Computed values

Ba2IrAl (R3m) by SOGGA => formation energy -0.30 eV per atom
Nb5Ir4Pd (P4/mmm) by optB88-vdW (remark: doubtful: it includes the strain energy of another functional's geometry) => formation energy -0.52 eV per atom
ZnAl2HfN4 (I-42m) by PET-MAD-S 1.6 (machine-learned potential) => modulus of rigidity (Hill average) 84.65 GPa, modulus of elasticity (Hill average) 219.2 GPa, elastic modulus C11 235.2 GPa, elastic modulus C12 144.6 GPa, elastic modulus C13 144.2 GPa, elastic modulus C33 272.4 GPa
Hf2W7 (P-3m1) by PBEsol => electronic density of states near the Fermi level (within about 0.2 eV) 0.667 states/eV per atom